Computed values

* V₃MoGe₈ [#71]: mBEEF calculated Eg 0.0 eV
* MgZrSe₂ [#194]: DFT-LDA (remark: doubtful: the gap is so narrow that the bands may be inverted) hole conductivity effective mass (directional harmonic mean) 0.343 m₀
* Na₄InBr₅ (001) surface [#87], 12.2 Å thick: r2SCAN meta-GGA surface energy σ 0.1 J/m²
* Sr₂Au₃Ga₆ [#189]: AM05 (remark: doubtful: it includes the strain energy of another functional's geometry) enthalpy of formation -0.5 eV atom⁻¹
* Sc₂Ir₂O₇ [#227]: r2SCAN meta-GGA unit-cell parameter a 9.851 angstrom
* Cs₂La₂Bi₂Se [#139]: HSE06 hybrid DFT calculated Eg 0.0 eV
* Ta2PdSe6 [C2/m]: DFT-LDA near-Fermi-level density of states (DOS, window half-width ≈ 0.4 eV) 0.205 states/eV per atom
* Ti2AlC MAX phase [P63/mmc], Au substituting for Ti, 1 in 16: r2SCAN meta-GGA near-Fermi-level density of states (DOS, window half-width ≈ 0.4 eV) 0.463 states/eV per atom
* CrFe₃Sb₄ (101̄0) surface [#164], 3.4 Å thick: HSEsol net magnetization 1.6 μB per atom
* AgHg2AlS4 [I-42m], Cd substituting for Ag, 1 in 5: HSE06 hybrid DFT calculated widest band gap in the vicinity of the Fermi level 1.451 eV, calculated gap between the highest occupied and lowest unoccupied levels 0.000 eV
* YZr₅N₆ [#12]: r2SCAN meta-GGA unit-cell parameter a 5.671 angstrom, b 9.809 angstrom, unit cell dimension c 5.671 angstrom, density 7.021 g/cm³, nearest-neighbor distance averaged over all atoms 2.282 angstrom, interaxial angle β in the conventional cell 109.4 degrees
* ordered Ta₀.₅Nb₀.₅SiP [#99], point defect As_{P} (next to 4 Nb, 4 P and 1 Ta), site fraction 1/16: r2SCAN meta-GGA unit-cell parameter a 3.431 angstrom, unit cell dimension c 7.744 angstrom, average of the 9 shortest interatomic distances from the doping site 2.788 angstrom, change in average atomic volume 0.420 %
* Nb₂Cu (001) surface [#129], 9.0 Å thick: DFT (PBEsol) work function 3.7 eV
* Ba₅AgZn₄ (110) surface [#123], 8.5 Å thick: DFT (PBEsol) surface energy σ 0.5 J/m²
* Y₈GeAs₄S₃ [#166], neutral point defect V_{S}, 32-atom cell, μi = μi(pure element): PET-MAD-S 1.6 (machine-learned potential) defect formation energy 5.1 eV
* La2Pd6B [R-3m], (0001) surface, 20.5 Å film: optPBE-vdW calculated Eg 0.0 eV